{"formula": "GaAlSTeSe", "sg": "P1", "xc": "MS2", "remark": "doubtful: it includes the strain energy of another functional's geometry", "ΔH_mix relative to GaAlSSe₂ (Cc) and GaAlSTe₂ (Cc) [meV atom⁻¹]": 8.767}